Calculated properties

PBE0-D3(BJ)//ωB97X-D3(BJ) predicts that the gas-phase dissociative electron attachment e⁻ + c-C6H12 → C6H11⁻ (SMILES [CH]1CCCCC1) + H (parent molecule: cyclohexane) (remark: not checked against measurements) has a thermodynamic threshold (T = 0 K) of 4.15 eV.

r2SCAN-D4//ωB97X-D3(BJ) gives the gas-phase electron-impact dissociative ionization CrOBr + e⁻ → Br⁺ + CrO + 2e⁻ (remark: not checked against measurements) a thermodynamic threshold (T = 0 K) of 15.61 eV.

r2SCAN-D4//ωB97X-D3(BJ) predicts that GeH2(SH)⁻ formation by electron attachment to gas-phase GeH3(SH) with loss of a neutral hydrogen atom (remark: not checked against measurements) has a thermodynamic threshold (T = 0 K) of 1.32 eV.

CCSD(T)//ωB97X-D3(BJ) predicts that the GeH2(NCO) + H⁻ channel of DEA to gaseous GeH3(NCO) (remark: not checked against measurements) has a thermodynamic threshold (T = 0 K) of 2.85 eV.

r2SCAN-D4//ωB97X-D3(BJ) gives the gas-phase negative-ion formation process AgS + e⁻ → S + Ag⁻ (remark: not checked against measurements) a thermodynamic threshold (T = 0 K) of 1.22 eV.

r2SCAN-D4//ωB97X-D3(BJ) gives the ScO + Cl⁻ channel of DEA to gaseous ScOCl (remark: not checked against measurements) a thermodynamic threshold (T = 0 K) of 1.27 eV.

r2SCAN-D4//ωB97X-D3(BJ) predicts that the gas-phase ion-pair formation e⁻ + GaMe(nBu) → GaMe⁺ + nBu⁻ + e⁻ (remark: not checked against measurements) has a thermodynamic threshold (T = 0 K) of 9.16 eV.

ωB97M-V//ωB97X-D3(BJ) gives the gas-phase dissociative ionization e⁻ + Ga(allyl)Me2 → GaMe2⁺ + allyl + 2 e⁻ (remark: not checked against measurements) a thermodynamic threshold (T = 0 K) of 8.44 eV.

PBE0-D3(BJ)//ωB97X-D3(BJ) gives the gas-phase electron-impact dissociative ionization SOBr2 + e⁻ → Br⁺ + SOBr + 2e⁻ (remark: not checked against measurements) a thermodynamic threshold (T = 0 K) of 13.40 eV.

ωB97M-V//ωB97X-D3(BJ) gives dissociative electron attachment to gas-phase WO(OH)2 producing WO(OH)⁻ and OH (remark: not checked against measurements; a ground state's spin is unsure) a thermodynamic threshold (T = 0 K) of 3.82 eV.

ωB97M-V//ωB97X-D3(BJ) predicts that the gas-phase dissociative ionization e⁻ + FeCpCl(CO)2 → FeCl(CO)2⁺ + Cp + 2 e⁻ (remark: not checked against measurements) has a thermodynamic threshold (T = 0 K) of 10.32 eV.

ωB97M-V//ωB97X-D3(BJ) gives the gas-phase DI channel e⁻ + NClBr2 → 2e⁻ + NClBr⁺ + Br (remark: not checked against measurements) a thermodynamic threshold (T = 0 K) of 10.82 eV.